Calculated properties

- TiMoPt2Ni2 in Cm, (0 1 0) slab, 6.8 Å thick: MACE-MPA-0 (machine-learned potential) surface formation energy 2.18 J/m2
- AlB2N3 in Cm, (0 1 0) slab, 5.3 Å thick: PBE surface formation energy 1.29 J/m2
- NbNiAl2 in I-4m2, (1 0 0) slab, 5.7 Å thick: PBE (remark: doubtful: it includes the strain energy of another functional's geometry) surface formation energy 1.87 J/m2
- HfZrN2 in P-6m2, (11-20) slab, 7.9 Å thick: r2SCAN (remark: doubtful: it includes the strain energy of another functional's geometry) surface formation energy 2.63 J/m2
- Li3Au in Fm-3m, (1 1 0) slab, 13.2 Å thick: rSCAN (remark: doubtful: it includes the strain energy of another functional's geometry) surface formation energy 0.62 J/m2
- rock-salt BaS in Fm-3m, (110) surface, 9.1 Å film: PBEsol+D3(BJ) surface formation energy 0.94 J/m2
- hcp ruthenium metal, (0001) slab, 6.4 Å thick: PBEsol surface formation energy 2.95 J/m2
- InBAlAs3 in Imm2, (1 0 0) slab, 9.6 Å thick: r2SCAN surface formation energy 0.60 J/m2
- Mg2ZnO3 in P21/m, (1 0 0) slab, 5.1 Å thick: PBEsol+D3(BJ) (remark: doubtful: it includes the strain energy of another functional's geometry) surface formation energy 3.42 J/m2
- B1 zinc(II) oxide, (1 1 0) slab, 6.0 Å thick: PBEsol surface formation energy 1.54 J/m2
- fluorite-type barium chloride, (1 1 0) slab, 10.3 Å thick: r2SCAN (remark: doubtful: it includes the strain energy of another functional's geometry) surface formation energy 0.30 J/m2
- Ga4AlP5 in R3m, (11-20) slab, 3.8 Å thick: LDA surface formation energy 0.82 J/m2
- TiWO5 in Pmn21, (1 0 0) slab, 9.4 Å thick: WC (remark: doubtful: it includes the strain energy of another functional's geometry) surface formation energy 0.81 J/m2
- PtPd2Ni3Si3 in Amm2, (0 1 0) slab, 5.3 Å thick: PBEsol (remark: doubtful: it includes the strain energy of another functional's geometry) surface formation energy 2.13 J/m2
- PtCu in C2/m, (1 0 0) slab, 10.6 Å thick: r2SCAN surface formation energy 2.00 J/m2
- TiNiAl4 in Amm2, (0 1 0) slab, 7.8 Å thick: MEAM (force field) surface formation energy 1.43 J/m2
- FeB-type YPt in Pnma, (0 1 0) slab, 9.0 Å thick: LDA (remark: doubtful: it includes the strain energy of another functional's geometry) surface formation energy 1.62 J/m2
- CdZn4S5 in R3m, (11-20) slab, 5.8 Å thick: PBE (remark: doubtful: it includes the strain energy of another functional's geometry) surface formation energy 0.48 J/m2
- W2MoSi6 in C222, (0 0 1) slab, 13.2 Å thick: PET-OMAD-S+D3(BJ) (machine-learned potential) surface formation energy 2.81 J/m2
- GaAlPSb in R3m, (11-20) surface, 4.1 Å film: SevenNet-0 (machine-learned potential) surface formation energy 0.37 J/m2
- TiTaC2 in P4/mmm, (1 1 0) slab, 8.8 Å thick: PBEsol surface formation energy 1.78 J/m2
- WTi3C4 in R-3m, (11-20) surface, 4.6 Å film: MACE-MPA-0 (machine-learned potential) surface formation energy 3.23 J/m2
- Hg2ZnS2Se in P3m1, (11-20) slab, 8.3 Å thick: r2SCAN surface formation energy 0.19 J/m2
- Cd3HgZnTe5 in R3m, (11-20) surface, 6.9 Å film: PET-OMAD-S (machine-learned potential) surface formation energy 0.25 J/m2
- NiZnAs2Te2 in Pmn21, (1 0 0) slab, 6.5 Å thick: PBEsol surface formation energy 0.43 J/m2
- delta-WN in P-6m2, (11-20) surface, 7.1 Å film: rev-vdW-DF2 (remark: doubtful: it includes the strain energy of another functional's geometry) surface formation energy 2.18 J/m2
- In2PAs in I-42d, (1 1 0) slab, 6.3 Å thick: PET-OMAD-S (machine-learned potential) surface formation energy 0.64 J/m2
- TaNb3O8 in Cmmm, (0 1 0) slab, 3.5 Å thick: PBE surface formation energy 1.17 J/m2
- SrLaPd4As4 in C2/m, (0 1 0) slab, 4.3 Å thick: PBEsol surface formation energy 0.95 J/m2
- HfZrTiN3 in Imm2, (0 1 0) slab, 4.4 Å thick: PBEsol surface formation energy 1.61 J/m2
- GeS2 (germanium(IV) sulfide) in P3221, (10-11) slab, 8.0 Å thick: LDA surface formation energy 0.57 J/m2
- CoPtGeSi in Pmc21, (0 1 0) slab, 18.1 Å thick: r2SCAN surface formation energy 1.90 J/m2